Task: estimate the DFT-LDA result for the RuIr(11-20) surface (P-6m2) (8.1 Å film) (remark: doubtful: it includes the strain energy of another functional's geometry).
Answer: surface energy per unit area 3.89 J m⁻²

Q: What does MACE-MPA-0 (machine-learned potential) give for the B1 magnesium sulfide(110) surface (20.1 Å film)?
A: The surface energy per unit area is 0.81 J m⁻².

Task: estimate the PET-MAD-S 1.6 (machine-learned potential) result for the (11-20) surface of Si2CGe (R3m) (5.0 Å film).
Answer: surface energy per unit area 0.90 J m⁻²

Q: What does GGA-PBE give for the W2CSi(11-20) surface (P-6m2) (7.4 Å film) (remark: doubtful: it includes the strain energy of another functional's geometry)?
A: The surface energy per unit area is 2.60 J m⁻².

Q: What does MACE-MPA-0 (machine-learned potential) give for the CoPtSi4(101) surface (P4/mmm) (6.4 Å film)?
A: The surface energy per unit area is 1.16 J m⁻².

Task: estimate the r²SCAN result for the tetragonal lanthanum oxychloride(100) surface (P4/nmm) (8.3 Å film).
Answer: surface energy per unit area 0.74 J m⁻²

Task: estimate the GGA-PBEsol result for the Si2GeN4(010) surface (P2_1/m) (4.4 Å film).
Answer: surface energy per unit area 2.74 J m⁻²

Q: What does GGA-PBE give for the ruthenium(111) surface (Fm-3m) (8.7 Å film) (remark: doubtful: it includes the strain energy of another functional's geometry)?
A: The surface energy per unit area is 2.48 J m⁻².

Q: What does EAM (force field) give for the TiAu3(100) surface (I4/mmm) (8.5 Å film)?
A: The surface energy per unit area is 1.08 J m⁻².

Q: What does GGA-PBE give for the (110) surface of MoReS2Te2 (Imm2) (5.1 Å film)?
A: The surface energy per unit area is 0.45 J m⁻².

Task: estimate the SevenNet-l3i5 (machine-learned potential) result for the (100) surface of titanium dioxide(B) (11.6 Å film).
Answer: surface energy per unit area 0.69 J m⁻²
In experiments on TiO2 (rutile, P42/mnm), the mean surface energy is 2.2 J/m² (surface enthalpy).

Task: estimate the PET-MAD-S 1.6 (machine-learned potential) result for the RbScO2(11-20) surface (R-3m) (6.4 Å film).
Answer: surface energy per unit area 0.80 J m⁻²

Q: What does PET-OMAD-S (machine-learned potential) give for the (110) surface of TiAgAl2 (P4/mmm) (8.1 Å film)?
A: The surface energy per unit area is 1.52 J m⁻².

Q: What does GGA-PBE give for the ScAlN2(010) surface (C2/m) (7.6 Å film) (remark: doubtful: it includes the strain energy of another functional's geometry)?
A: The surface energy per unit area is 2.67 J m⁻².

Task: estimate the MACE-MPA-0 (machine-learned potential) result for the (101) surface of Hf2Si (I4/mcm) (10.0 Å film).
Answer: surface energy per unit area 2.04 J m⁻²

Task: estimate the PET-OMat-S (machine-learned potential) result for the orthorhombic tantalum(V) nitride(001) surface (5.2 Å film).
Answer: surface energy per unit area 1.79 J m⁻²